DFT results

orthorhombic CsKPt2O4 (Amm2), (010) face, 7.6 Å film / r2SCAN meta-GGA / ⟨dNN⟩ 2.165 Å / distance between the top and bottom atomic planes of the slab 5.112 Å / closest atom–atom distance 1.952 Å
hexagonal FrZnAs (P-6m2), (11-20) face, 4.2 Å film / HSE06 hybrid DFT / ⟨dNN⟩ 2.778 Å / distance between the top and bottom atomic planes of the slab 3.995 Å / closest atom–atom distance 2.318 Å
NbPt6Ni2, slab cut parallel to the (100) plane, about 11 Å thick (on the ordered crystal's own axes), with Ir for the outermost Pt / DFT (PBEsol) / ⟨dNN⟩ 2.585 Å / height difference Δz between the highest and lowest atoms 9.767 Å / distance from a substituent to the closest unsubstituted atom of the slab 2.434 Å
Rb2NbCl6 (Fm-3m), (111) surface, 5.7 Å film / r2SCAN meta-GGA / ⟨dNN⟩ 2.638 Å / distance between the top and bottom atomic planes of the slab 2.792 Å / closest atom–atom distance 2.422 Å
cubic TaNbWRu (F-43m), (110) face, 4.5 Å film / r2SCAN meta-GGA / ⟨dNN⟩ 2.582 Å / distance between the top and bottom atomic planes of the slab 2.137 Å / closest atom–atom distance 2.567 Å
InGa2N2As (Imm2), (010) surface, 5.4 Å film / r2SCAN meta-GGA / ⟨dNN⟩ 2.078 Å / distance between the top and bottom atomic planes of the slab 4.685 Å / closest atom–atom distance 1.914 Å
Y2SiSe (R-3m), (10-10) surface, 4.7 Å film / r2SCAN meta-GGA / ⟨dNN⟩ 2.818 Å / distance between the top and bottom atomic planes of the slab 3.918 Å / closest atom–atom distance 2.756 Å
SrAg2GaS4, slab cut parallel to the (100) plane, about 10 Å thick (on the ordered crystal's own axes), with Te for the outermost S / DFT (PBEsol) / ⟨dNN⟩ 2.465 Å / height difference Δz between the highest and lowest atoms 10.24 Å / distance from a substituent to the closest unsubstituted atom of the slab 2.592 Å
tetragonal Mg2Sc2Zr (I4/mmm), (101) face, 9.5 Å film / r2SCAN meta-GGA / ⟨dNN⟩ 3.080 Å / distance between the top and bottom atomic planes of the slab 8.876 Å / closest atom–atom distance 3.021 Å
tetragonal Sc3Co2Pd (P4/mmm), (110) face, 4.4 Å film / r2SCAN meta-GGA / ⟨dNN⟩ 2.522 Å / distance between the top and bottom atomic planes of the slab 2.391 Å / closest atom–atom distance 2.476 Å
ScHfAu4 (P4/mmm), (110) surface, 7.5 Å film / r2SCAN meta-GGA / ⟨dNN⟩ 2.849 Å / distance between the top and bottom atomic planes of the slab 5.091 Å / closest atom–atom distance 2.790 Å
Zr2MoCu, slab cut parallel to the (110) plane, about 7 Å thick, with Ni for the outermost Cu / DFT (PBEsol) / ⟨dNN⟩ 2.722 Å / height difference Δz between the highest and lowest atoms 4.650 Å / distance from a substituent to the closest unsubstituted atom of the slab 2.612 Å
MgCdTe2 (R3m), (11-20) surface, 9.2 Å film / HSE06 hybrid DFT / ⟨dNN⟩ 2.762 Å / distance between the top and bottom atomic planes of the slab 7.433 Å / closest atom–atom distance 2.729 Å
Sc4ZrPd5 (P4/mmm), (110) surface, 4.6 Å film / r2SCAN meta-GGA / ⟨dNN⟩ 2.669 Å / distance between the top and bottom atomic planes of the slab 2.431 Å / closest atom–atom distance 2.665 Å
rhombohedral Cr2TaNbC4 (R-3m), (11-20) face, 4.6 Å film / r2SCAN meta-GGA / ⟨dNN⟩ 2.061 Å / distance between the top and bottom atomic planes of the slab 3.132 Å / closest atom–atom distance 1.987 Å
cubic Hf2MnRh (Fm-3m), (110) face, 9.0 Å film / DFT (PBEsol) / ⟨dNN⟩ 2.693 Å / distance between the top and bottom atomic planes of the slab 6.812 Å / closest atom–atom distance 2.636 Å